Calculated properties

When the potassium silver gold chloride K3AgAu2Cl6 (C2/m) is calculated with r2SCAN, the ω_max(Γ) of the simulation cell is 337.6 cm⁻¹.

When the strontium tungsten oxide Sr2WO5 (C2/c) (+2.4% biaxial strain parallel to (001)) is calculated with r2SCAN, the ω_max(Γ) of the simulation cell is 929.5 cm⁻¹, the energy difference ΔE with respect to the unstrained lattice is 7.759 meV/atom and the mean in-plane stress (negative in compression) is 2.853 GPa.

When cubic BaSnO3 (Pm-3m) is calculated with HSE06, the ω_max(Γ) of the simulation cell is 770.6 cm⁻¹.

When the magnesium niobium nitride Mg2NbN3 (Cmcm) is calculated with r2SCAN, the ω_max(Γ) of the simulation cell is 814.8 cm⁻¹.

When In2Ga2PAs3 (Fmm2) is calculated with PBEsol, the ω_max(Γ) of the simulation cell is 322.9 cm⁻¹.

When Cs6B2SO5 (Pm) is calculated with PBEsol, the ω_max(Γ) of the simulation cell is 1303 cm⁻¹ and the mixing energy relative to Cs3BO3 and Cs3BS3 in the P63/m structure is 3.260 meV/atom.

When intermetallic LaAl (P2_1/m) is calculated with MACE-MPA-0 (machine-learned potential), the ω_max(Γ) of the simulation cell is 262.8 cm⁻¹.

We ran HSE06 on Na2O (P42/mnm) and found that its ω_max(Γ) of the simulation cell is 401.5 cm⁻¹.

When BaCa2I2Br4 (C2) is calculated with r2SCAN, the ω_max(Γ) of the simulation cell is 206.6 cm⁻¹ and the mixing energy relative to BaCa2Br6 and BaCa2I6 in the P-31m structure is -0.944 meV/atom.

We ran HSE06 on Rb2SiGeH6 (Pm) and found that its ω_max(Γ) of the simulation cell is 1956 cm⁻¹ and its mixing energy relative to RbSiH3 and RbGeH3 in the P21/m structure is 0.206 meV/atom.

We ran r2SCAN on CdZnAl2In2O8 (Cm) and found that its ω_max(Γ) of the simulation cell is 732.0 cm⁻¹ and its mixing energy relative to CdZnIn4O8 and CdZnAl4O8 in the R3m structure is 73.19 meV/atom.

When Ca2C4N4Se3S (P1) is calculated with r2SCAN, the ω_max(Γ) of the simulation cell is 2077 cm⁻¹.

When intermetallic TaNbPt10 (C2/m) is calculated with PET-OMat-S (machine-learned potential), the ω_max(Γ) of the simulation cell is 188.4 cm⁻¹ and the mixing energy relative to NbPt5 and TaPt5 in the Cmmm structure is -0.057 meV/atom.

When the strontium thallium gallium phosphide SrTlGaP2 (C2/m) is calculated with PBEsol (remark: doubtful: it relaxed to a cell whose proportions differ from the given one's by over 8%), the ω_max(Γ) of the simulation cell is 309.1 cm⁻¹ and the mixing energy relative to SrGa2P2 and SrTl2P2 in the R-3m structure is -3.284 meV/atom.

We ran r2SCAN on Rb2TeBr5Cl (I4) and found that its ω_max(Γ) of the simulation cell is 238.9 cm⁻¹ and its mixing energy relative to Rb2TeBr6 and Rb2TeCl6 in the I4/m structure is 3.547 meV/atom.

When SrH2PbO2BrCl (Cm) is calculated with HSE06, the ω_max(Γ) of the simulation cell is 3822 cm⁻¹ and the mixing energy relative to SrH2PbO2Br2 and SrH2PbO2Cl2 in the Cm structure is 3.729 meV/atom.

When the yttrium gallium copper oxide Y2GaCu3O6 (C2/m) is calculated with PBEsol (remark: doubtful: it relaxed to a cell whose proportions differ from the given one's by over 8%), the ω_max(Γ) of the simulation cell is 679.5 cm⁻¹ and the mixing energy relative to YCuO2 and GaCuO2 in the R-3m structure is 55.12 meV/atom.

We ran EAM (force field) on intermetallic WPd3 (Fmmm) and found that its ω_max(Γ) of the simulation cell is 194.6 cm⁻¹.

When Cu2CdSnTe2S2 (Fmm2) is calculated with r2SCAN, the ω_max(Γ) of the simulation cell is 292.9 cm⁻¹ and the mixing energy relative to Cu2CdSnTe4 and Cu2CdSnS4 in the I-42m structure is 46.89 meV/atom.

We ran r2SCAN on RbScZnBr3Cl3 (P1) and found that its ω_max(Γ) of the simulation cell is 309.3 cm⁻¹ and its mixing energy relative to RbScZnBr6 and RbScZnCl6 in the P312 structure is -0.541 meV/atom.

We ran MACE-MPA-0 (machine-learned potential) on CdTe (R3m) and found that its ω_max(Γ) of the simulation cell is 146.1 cm⁻¹.

When Mg3NiO4 (Pm-3m) (-3% uniaxial strain along [110]) is calculated with rigid-ion Morse (force field), the ω_max(Γ) of the simulation cell is 719.9 cm⁻¹, the energy difference ΔE with respect to the unstrained lattice is 7.490 meV/atom and the σ_uniaxial (tensile > 0) is -8.633 GPa.

When Si4Se5SO2 (C2) is calculated with PBEsol, the ω_max(Γ) of the simulation cell is 970.1 cm⁻¹ and the mixing energy relative to Si2S3O and Si2Se3O in the C2 structure is 2.039 meV/atom.

When Ga3BN4 (P-43m) is calculated with PBEsol, the ω_max(Γ) of the simulation cell is 733.9 cm⁻¹ and the mixing energy relative to BN and GaN in the F-43m structure is 190.3 meV/atom.